When InHf2P3O12 (space group No. 167) is calculated with r2SCAN, the mean on site force constant (In) is 22 N/m, the mean on site force constant (Hf) is 407 N/m, the mean on site force constant (P) is 1015 N/m and the mean on site force constant (O) is 352 N/m.
When γ2-Al8Mn5 is calculated with r2SCAN, the mean on site force constant (Mn) is 142 N/m and the mean on site force constant (Al) is 118 N/m.
We ran r2SCAN on potassium chromium oxide (K2Cr2O7) (space group No. 15) and found that its mean on site force constant (K) is 35 N/m, its mean on site force constant (Cr) is 994 N/m and its mean on site force constant (O) is 279 N/m.
We ran r2SCAN on Gd2O2Se (space group No. 164) and found that its mean on site force constant (Gd) is 198 N/m, its mean on site force constant (O) is 148 N/m and its mean on site force constant (Se) is 109 N/m.